DFT results

F-Si(100)(2×1) with one Si-F bond on each dimer atom, one impact of a neutral 75 eV Ar atom, impact along the surface normal, aimed at 0.1 Å from the centre of the broadest gap between the top-lying atoms, b = 1.89 Å relative to Si 1.2 Å below the top and b = 0.15 Å relative to Si 2.5 Å below the top, slab at 0 K, depths from the host's highest atom, sign negative above it by r2SCAN molecular dynamics (remark: one trajectory, not a mean) → potential energy gained by the system at time 0.7 fs -0.03 eV, potential energy gained by the system at time 4.1 fs 0.01 eV, potential energy gained by the system at time 7.5 fs 0.10 eV, potential energy gained by the system at time 10.9 fs 0.23 eV, potential energy gained by the system at time 14.4 fs 0.75 eV, potential energy gained by the system at time 17.8 fs 2.97 eV
clean W(100), one impact of a neutral 25 eV He atom, θ = 0° from the surface normal, impact parameter b = 0.90 Å (W, top layer) and 1.31 Å (W, depth 1.5 Å), T_slab = 0 K, depth = 0 at the topmost host atom, negative above by r2SCAN molecular dynamics (remark: one trajectory, not a mean) → potential energy gained by the system at time 12.7 fs 7.71 eV, potential energy gained by the system at time 15.1 fs 7.51 eV, potential energy gained by the system at time 40.7 fs 19.88 eV, potential energy gained by the system at time 47.9 fs 8.96 eV, potential energy gained by the system at time 96.4 fs 15.65 eV, potential energy gained by the system at time 191.6 fs 14.85 eV
surface obtained by adding 0.8 F atoms per nm² to bare Al(100), recoil ejection of AlF from the surface, AlF with its shared ligands kicked outward normal to the surface, its Al bonded to 8 surface Al atoms and its F atoms making 1 bonds to surface Al, Al 1.16 Å under the uppermost atom, 1.27 nm², 0 K, one run at 3.124 eV recoil by r2SCAN molecular dynamics → potential energy gained by the system at time 161.05 fs 2.35 eV
TiN(100), initially bare, with N swapped for 3 F at 5.6 nm⁻², recoil ejection of F from the surface, outward normal impulse on the fluorine atom, bound to the surface via 3 titanium neighbors and recessed 2.81 Å from the highest atom, recoil energy 10.77 eV, one trajectory in a 0.71 nm² cell at 0 K by r2SCAN molecular dynamics → potential energy gained by the system at time 5.21 fs 0.67 eV, potential energy gained by the system at time 10.69 fs 2.04 eV, potential energy gained by the system at time 15.65 fs 3.55 eV, potential energy gained by the system at time 22.46 fs 5.11 eV, potential energy gained by the system at time 30.44 fs 5.82 eV, potential energy gained by the system at time 37.9 fs 6.15 eV
HCl-modified (0.9 nm⁻²) reconstructed a-Si3N4 surface with NH2 and NH, recoil ejection of SiCl from the surface, 31.97 eV center-of-mass recoil of SiCl along the outward normal, with its Si atom 2.31 Å below the highest atom and 3 Si-N bonds to the substrate, cell area 1.16 nm², T = 0 K, one trajectory by r2SCAN molecular dynamics (remark: a learned potential made the glass) → potential energy gained by the system at time 44.96 fs 15.05 eV, potential energy gained by the system at time 52.57 fs 15.71 eV
hydroxylated α-Al2O3(0001), with 15.3 bridging OH per nm², one impact of a neutral 25 eV Ar atom, incident along the normal, aimed at a point 0.1 Å from the highest Al atom, on a line that passes 1.63 Å from H 0.8 Å above the top and 1.67 Å from H 0.8 Å above the top, slab at 0 K, depths below the host's highest atom, negative above it by r2SCAN molecular dynamics (remark: the total energy wasn't well conserved; one trajectory, not a mean) → potential energy gained by the system at time 1.2 fs -0.04 eV, potential energy gained by the system at time 7.1 fs 0.05 eV, potential energy gained by the system at time 13 fs 0.98 eV, potential energy gained by the system at time 19 fs 4.80 eV, potential energy gained by the system at time 27 fs 12.88 eV, potential energy gained by the system at time 30 fs 14.31 eV